With transition-state theory on optB88-vdW//r2SCAN+rVV10, we obtain for the reaction O-[C4H12NSi]* + HfCl4 → O-HfCl3* + [C4H12NSi]Cl at a full inhibitor layer of bis(dimethylamino)dimethylsilane (bound by SiMe2(NMe2)2 + H* → SiC4H12N* + C2H7N; 2.1 per nm²) on amorphous SiO2 with 4.1×10¹⁴ OH/cm² (1.45 nm² surface unit cell, gas-phase pressure of 10 Pa) (remark: not checked against measurements; from a constrained structure, not a true saddle; one patch of a glass that a learned potential made; other bonds change too; the slab has a lower form; with estimated vibrations) a log10 of the net rate per site in s⁻¹ at 350 °C, ignoring competing reactions of -2.7.
Calculations on the reaction [C3H3N2]H* + Hf(NMe2)4 → [C3H3N2]Hf(NMe2)3* + HNMe2 (Hf(NMe2)4 = tetrakis(dimethylamido)hafnium) at a full inhibitor layer of imidazole (bound by imidazole + OH* → C3H3N2* + H2O; 3.3 per nm²) on amorphous HfO2 with 6.7×10¹⁴ OH/cm² (slab cell with a surface area of 1.19 nm²) with optB88-vdW//r2SCAN+rVV10 (remark: not checked against measurements; one patch of a glass that a learned potential made) yield a ΔE‡ relative to the separated reactants of -1.14 eV, a reaction energy with the products still adsorbed, referenced to the separated reactants of -1.88 eV and a ΔE_r for non-interacting reactants going to non-interacting products of -1.23 eV.
Calculations on the reaction MoF6 → MoF5* + F* at a full inhibitor layer of (dimethylamino)trimethylsilane (bound by SiMe3(NMe2) → SiC5H14N* + ½ H2; 2.0 per nm²) on W(110) (clean surface) (1.48 nm² surface unit cell, gas-phase pressure of 10 Pa) with transition-state theory on rev-vdW-DF2//r2SCAN+rVV10 (remark: not checked against measurements; an unconfirmed saddle; the inhibitors move aside, over an unknown barrier; with estimated vibrations) yield a log10 of the net rate per site in s⁻¹ at 250 °C, ignoring competing reactions of 4.2, a log10 of the net rate per site in s⁻¹ at 400 °C, ignoring competing reactions of 4.1 and a log10 of the net rate per site in s⁻¹ at 550 °C, ignoring competing reactions of 4.1.
With transition-state theory on rev-vdW-DF2//r2SCAN+rVV10, we obtain for the reaction C10H23OSi* + H2 → C10H24OSi + H* at a full inhibitor layer of (dimethylamino)dimethyl(octyl)silane (bound by SiMe2(nOct)(NMe2) + H* → SiC10H23* + C2H7N; 2.7 per nm²) on amorphous Al2O3 with 7.2×10¹⁴ OH/cm² (1.11 nm² surface unit cell, gas-phase pressure of 10 Pa) (remark: r2SCAN+rVV10 missed its lab check on layers' densities and losses; crowded by its periodic images; includes a surface proton's move; one patch of a glass that a learned potential made; the slab has a lower form) an Arrhenius activation energy of the reaction from the adsorbed state at 250 °C of 1.73 eV and a log10 of the first-order rate constant for reaction of the adsorbed species, in s⁻¹, at 250 °C of -5.1.
With r2SCAN+rVV10, we obtain for (ethylcyclopentadienyl)(pyrrolyl)ruthenium adsorbed on a full inhibitor layer of butanethiol (bound by BuSH → C4H9S* + ½ H2; 5.6 per nm²), less one molecule per cell, on TiN (100), bare (slab cell with a surface area of 1.78 nm²) (remark: the reference layer relaxed to a lower form) a minimum interatomic distance between N of the adsorbed molecule and H of the inhibitor layer of 2.58 angstrom, a height of the precursor Ru atom above the topmost heavy atom of the undisturbed layer of 2.8 angstrom and a net Bader charge on the adsorbed molecule of 0.01 e.
Calculations on the reaction Ru(EtCp)2 → C14H17Ru* + H* (by C-H scission; Ru(EtCp)2 = bis(ethylcyclopentadienyl)ruthenium) at a full inhibitor layer of phenol (bound by phenol → C6H5O* + ½ H2; 2.5 per nm²) on Ru(0001) (clean surface) (slab cell with a surface area of 1.57 nm²) with rev-vdW-DF2//r2SCAN+rVV10 (remark: not checked against measurements; the inhibitors move aside, over an unknown barrier) yield a ΔE‡ relative to the separated reactants of 1.80 eV, a surface reaction barrier starting from the adsorbed state of 2.63 eV, a ΔE‡ shift of the TS level by the inhibitor (inhibited − uninhibited, best site on each) of 3.64 eV and a reaction energy with the products still adsorbed, referenced to the separated reactants of 1.05 eV.
Calculations on the reaction [C4H9S]* + Ru(dmpd)2 → dmpd* + [C4H9S]Ru(dmpd) (Ru(dmpd)2 = bis(2,4-dimethylpentadienyl)ruthenium) at a full inhibitor layer of butanethiol (bound by BuSH → C4H9S* + ½ H2; 6.1 per nm²), less one molecule per cell, on bare Cu(111) (1.48 nm² cell, gas at 10 Pa) with transition-state theory on rev-vdW-DF2//r2SCAN+rVV10 (remark: not checked against measurements; an inhibitor lifts off the surface, over an unknown barrier; from a constrained structure, not a true saddle; the final products' energy is unknown; with estimated vibrations) yield a log10 of the net rate per site in s⁻¹ at 150 °C, ignoring competing reactions of -52.2, a log10 of the net rate per site in s⁻¹ at 250 °C, ignoring competing reactions of -42.4 and a log10 of the net rate per site in s⁻¹ at 350 °C, ignoring competing reactions of -35.7.
Calculations on the reaction O-H* + Ru(dmbd)(CO)3 → O-Ru(CO)3(dmbd·H)* (Ru(dmbd)(CO)3 = tricarbonyl(2,3-dimethylbutadiene)ruthenium) on (2×1)-reconstructed Si(100) with each dimer capped by one OH and one H (OH groups all on the same side of the row) (1.18 nm² surface unit cell, gas-phase pressure of 10 Pa) with transition-state theory on rev-vdW-DF2//r2SCAN+rVV10 (remark: this method missed its lab check on sticking probabilities; the product can fall back, so it assumes a further step that takes 1 s; the saddle may be that of another motion) yield a log10 of the net rate per site in s⁻¹ at 150 °C, ignoring competing reactions of -12.9, a log10 of the net rate per site in s⁻¹ at 250 °C, ignoring competing reactions of -13.4, a log10 of the net rate per site in s⁻¹ at 350 °C, ignoring competing reactions of -13.7 and a log10 of the net rate per site in s⁻¹ at 450 °C, ignoring competing reactions of -13.9.
With transition-state theory on optB88-vdW//r2SCAN+rVV10, we obtain for tricarbonyl(trimethylenemethane)ruthenium adsorbed on a full inhibitor layer of butylphosphonic acid (bound by BuPO3H2 → PC4H10O3* + ½ H2; 5.4 per nm²), less one molecule per cell, on Co(0001) (clean surface) (slab cell with a surface area of 1.47 nm²) (remark: not checked against measurements; with estimated vibrations) a log10[k_des,mol (s⁻¹)] at 150 °C of 8.6, a log10[k_des,mol (s⁻¹)] at 250 °C of 10.3 and a log10[k_des,mol (s⁻¹)] at 350 °C of 11.5.
Calculations on the reaction [C2H5O]* + HfCl4 → Cl* + [C2H5O]HfCl3 at a full inhibitor layer of ethanol (bound by EtOH + OH* → C2H5O* + H2O; 3.4 per nm²) on a-MoO3 surface (4.1 OH nm⁻²) representing the native oxide of molybdenum (1.46 nm² surface unit cell, gas-phase pressure of 10 Pa) with transition-state theory on optB88-vdW//r2SCAN+rVV10 (remark: not checked against measurements; from a constrained structure, not a true saddle; one patch of a glass that a learned potential made; with estimated vibrations) yield an Arrhenius activation energy of the reaction from the adsorbed state at 250 °C of 1.09 eV, a log10 of the first-order rate constant for reaction of the adsorbed species, in s⁻¹, at 250 °C of 2.6, a lg(k_rev/s⁻¹), T = 250 °C of 9.2 and a log10 of the reactive uptake coefficient at 250 °C of -0.1.
Calculations on the reaction Ru(acac)3 → C15H20O6Ru* + H* (by C-H scission; Ru(acac)3 = tris(acetylacetonato)ruthenium) on clean C54-TiSi2(001) (1.57 nm² surface unit cell, gas-phase pressure of 10 Pa) with transition-state theory on rev-vdW-DF2//r2SCAN+rVV10 (remark: this method missed its lab check on sticking probabilities; crowded by its periodic images; other bonds change too; the adsorbed molecule has a nearly broken bond; the slab has a lower form) yield an Arrhenius activation energy of the reaction from the adsorbed state at 250 °C of 0.90 eV and a log10 of the first-order rate constant for reaction of the adsorbed species, in s⁻¹, at 250 °C of 4.2.
Calculations on tetrakis(dimethylamido)hafnium adsorbed on bare β-Mo2N(001) (1.44 nm² cell, gas at 10 Pa) with transition-state theory on optB88-vdW//r2SCAN+rVV10 (remark: not checked against measurements; its electronic state is in doubt; r2SCAN+rVV10's magnetism here may be an artefact; the slab has a lower form) yield a lg θ_eq for molecular adsorption at 250 °C, with no reactions considered of 0.0.